First-principles data

1. tetragonal AgMn2AsTe4 in No. 121: AM05 (remark: not the ground state; doubtful: it includes the strain energy of another functional's geometry) formation energy from the elements 0.2 eV/atom
2. tetragonal MgZn2Te3(100) in No. 119, 4.4 Å thick film: r2SCAN meta-GGA surface energy σ 0.3 J/m²
3. monoclinic Ni4Co4Si3Ge in No. 6: r2SCAN meta-GGA formation energy from the elements -0.3 eV/atom
4. tetragonal Ni12AlSi3 in No. 123, Pt atom occupying a Ni lattice site (site 3 of 5), 8.33% Pt-doped: r2SCAN+rVV10 electronic DOS in a window of about ±0.4 eV centered on the Fermi energy 0.703 states/eV per atom
5. NiTi in I4/mmm: r2SCAN meta-GGA magnetic moment per atom 0.2 μ_B/atom
6. CdZn3S2Se2 in Amm2: HSE06 hybrid DFT computed maximum gap around the Fermi energy 2.353 eV, computed occupied-unoccupied gap 2.353 eV
7. monoclinic TiTlSn in No. 11: DFT (PBEsol) electronic DOS in a window of about ±0.4 eV centered on the Fermi energy 0.603 states/eV per atom
8. tetragonal Zr2NbIn in No. 123: DFT (PBEsol) computed band gap 0.0 eV
9. hexagonal Nb2Co3Al(10-10) in No. 194, 4.2 Å thick film: HSEsol (remark: doubtful: it includes the strain energy of another functional's geometry) surface energy σ 3.0 J/m²
10. tetragonal Cs2AuH5 in No. 107: SevenNet-l3i5 (machine-learned potential) C44 5.94 GPa, isotropic Poisson ratio (VRH) 0.279, speed of sound (longitudinal, polycrystalline) 2.042 km/s, transverse elastic wave velocity in the polycrystal 1.131 km/s, elastic Debye temperature θD 131.9 K
11. monoclinic Nb4W2C5 in No. 5, vanadium atom occupying a W lattice site, 16.7% V-doped: r2SCAN+SOC electronic DOS in a window of about ±0.4 eV centered on the Fermi energy 0.390 states/eV per atom
12. monoclinic BaSbAs2 in No. 12, In atom occupying a Sb lattice site, 1-in-8 replacement: DFT-LDA electronic DOS in a window of about ±0.4 eV centered on the Fermi energy 0.206 states/eV per atom
13. monoclinic YScTa2Ir4Sb2P2 in No. 6: r2SCAN meta-GGA formation energy from the elements -0.8 eV/atom
14. trigonal Y2RhGa6 in No. 147, neutral N in an interstitial position, relative to the pure elements, supercell of 27 atoms: DFT (PBEsol) formation enthalpy 0.2 eV
15. Sr2FeO3 in Immm, (001) surface, 12.4 Å film: HISS VBM depth below vacuum 2.8 eV
16. cubic PdGa(001) in No. 198, 7.3 Å thick film: N12 work function Φ 4.2 eV
17. Hf4ZrTi3O4 in Cm: MACE-MPA-0 (machine-learned potential) volume 14 Å3/atom
18. rhombohedral Na2ZrCl6 in No. 148: GW (G₀W₀@r2SCAN) computed band gap 6.4 eV
19. monoclinic VCrCl4I2 in No. 12: HSE06 hybrid DFT (remark: not the ground state) computed band gap 1.9 eV
20. monoclinic Zr2TaSe5Te in No. 8: r2SCAN+D3(BJ)-ATM (remark: doubtful: it includes the strain energy of another functional's geometry) formation energy from the elements -1.2 eV/atom
21. tetragonal NpSbSe in No. 129, neutral Sb self-interstitial, relative to the pure elements, supercell of 24 atoms: SevenNet-0 (machine-learned potential) formation enthalpy 3.0 eV
22. InGa3Al3N7 in R3m, neutral N vacancy (site 2 of 7), 42-atom cell, from the pure elements: r2SCAN meta-GGA formation enthalpy 3.4 eV
23. tetragonal Sc2VRh5B2 in No. 127: DFT-LDA electronic DOS in a window of about ±0.4 eV centered on the Fermi energy 0.626 states/eV per atom, spin polarisation in the vicinity of the Fermi level 31.27 %, largest atomic spin magnetic moment 0.908 Bohr magnetons
24. NbNi4 in Imma: r2SCAN+rVV10 electronic DOS in a window of about ±0.2 eV centered on the Fermi energy 0.502 states/eV per atom
25. orthorhombic ZrCoGa2 in No. 63: GAM (remark: doubtful: it includes the strain energy of another functional's geometry) formation energy from the elements -0.6 eV/atom
26. orthorhombic Mo3GeSi5(110) in No. 44, 12.2 Å thick film: WC computed band gap 0.0 eV
27. tetragonal Ba3Ru2O7 in No. 139, neutral vacancy on the Ba sublattice (9-fold site), relative to the pure elements, supercell of 24 atoms: GAM (remark: doubtful: it includes the strain energy of another functional's geometry) formation enthalpy 4.4 eV
28. HfZrTiS6, Cl atom occupying a S lattice site (next to 2 Hf and 1 Zr) in a sheet, 3.33% Cl-doped: HSE06 hybrid DFT electron affinity (EA) 5.1 eV
29. Sc5Si3 in P63/mcm, Pb substituting for Si, 1 in 12: r2SCAN meta-GGA electronic DOS in a window of about ±0.4 eV centered on the Fermi energy 0.609 states/eV per atom
30. hexagonal Nb6CN5 in No. 187: AM05 electronic DOS in a window of about ±0.4 eV centered on the Fermi energy 0.312 states/eV per atom
31. monoclinic Hf3Ti2S4Se6 in No. 8, isolated sheet, 1 layer thick: mBEEF VBM depth below vacuum 6.1 eV
32. CsNa2TaS4 in I-42m: r2SCAN+SOC electron band mass 1.09 mₑ